zinc-blende GaAs [F-43m], Ga on As's site next to N on As's site, charge 0, spin 1, about Cs symmetry, nucleus: As with 4 Ga at 2.45 to 2.52 Å, 3.91 Å from the atom with the most spin, mean of 2 alike by PBEsol on HSE06 geometries (remark: the ground state is unsure; the isotropic part lacks core polarization; in a test radical the isotropic part was over 25% off the all-electron value) → isotropic ⁷⁵As hyperfine coupling a 17.1 MHz, axial ⁷⁵As hyperfine coupling b (A∥ = a + 2b) 9.64 MHz